formula; symmetry; case; functional; mean outward NN displacement Δr around the defect [angstrom]; max. displacement of host atoms [angstrom]
Ca2AsCl; P3m1, no. 156; neutral chlorine vacancy (V_Cl), 36-atom supercell; DFT-PBEsol; 0.020; 0.065
Ca2Pt3O8; R-3m, no. 166; neutral calcium vacancy (V_Ca), 26-atom supercell; DFT (LDA); 0.093; 0.146
CdZn3O4; P3m1, no. 156; neutral oxygen vacancy (V_O) (site 3 of 4), 32-atom supercell; DFT-PBEsol; -0.147; 0.328
2H-PbI2; -; neutral lead vacancy (V_Pb), biaxially strained by -3% in the (0001) plane, cell of 27 atoms; rev-vdW-DF2; -0.067; 0.127
HfTiGa4; I-4m2, no. 119; neutral antisite gallium on the titanium sublattice (Ga_Ti), 24-atom supercell; DFT-PBE; 0.007; 0.119
Ga3AlP4; Pmm2, no. 25; neutral antisite aluminum on the phosphorus sublattice (Al_P) (next to 4 Ga), 32-atom supercell; DFT-PBEsol; 0.103; 0.116
Hf4ZrN5; C2/m, no. 12; neutral hafnium vacancy (V_Hf) (site 1 of 2), 30-atom supercell; DFT-r2SCAN; 0.114; 0.135
WMo7N8; Pmm2; neutral N vacancy (site 3 of 4), 32-atom cell; DFT-r2SCAN; -0.022; 0.055